a-In-Ga-O (cation ratio In:Ga = 1:5), Ga atom (bonded to 4 O at 1.80 to 1.87 Å), defect-free, quenched sample 5 / r2SCAN (remark: such values missed their lab check; a learned potential made the glass) / quadrupole coupling C_Q of ⁷¹Ga: -12.5 MHz / field-gradient asymmetry η: 0.87
amorphous oxide with a metal composition of In:Ga:Zn = 1:4:1, Ga atom (neighbours O at 1.83, 1.89 and 1.91 Å; H at 1.55 Å; nearest metal Zn at 3.12 Å; 1.55 Å from the defect) at an O vacancy with one H 2.5 Å away (charge +1; as H on metal; the missing O was bonded to 3 Ga; the metals nearest to the vacant site are Ga at 1.8 Å, Ga at 2.2 Å, Ga at 2.3 Å, Zn at 2.8 Å and Ga at 3.1 Å) / LAK on r²SCAN geometries (remark: such values missed their lab check; a learned potential made the glass) / quadrupole coupling C_Q of ⁷¹Ga: -26.9 MHz / field-gradient asymmetry η: 0.67